Computed values

Compound; Space group; Theory; Remark; Mixing enthalpy with respect to Fm3̄m Ba₂ZrHfO₆ and Fm3̄m Ca₂ZrHfO₆ [meV atom⁻¹]
BaCaZrHfO₆; F4̄3m, no. 216; PET-MAD-S 1.6 (machine-learned potential); doubtful: the cell and its end members may not have kept one structure; 7.938